DFT results

MnTiBaAs2O [Pmmm, orthorhombic] / DFT (PBEsol) (remark: doubtful: the cell and its end members may not have kept one structure) / energy of mixing ΔE_mix (reference states: BaTi2As2O and BaMn2As2O, both in space group P4/mmm): -24.95 meV per atom